DFT results

| compound | space group | case | method | result |
|---|---|---|---|---|
| orthorhombic BaBr2 | Pnma | Se substituting for Br (3-fold site), 1 in 16 | DFT-PBEsol | total magnetic moment per cell 0.999 Bohr magnetons; largest on-site spin moment 0.466 Bohr magnetons |
| ordered GaTe0.25Se0.75 | P3m1 | neutral Se antisite on the Te site, 32-atom cell, from the pure elements | PBE+D3(BJ) | formation energy -0.67 eV |
| CoGeNiSi3 | R3m | - | DFT-PBE | average DOS within approximately ±0.4 eV of the Fermi level 0.244 states/eV per atom |
| wurtzite CdS | - | neutral vacancy on the S sublattice, 36-atom cell, Cd-rich | PET-OMat-S (machine-learned potential) | formation energy 1.37 eV |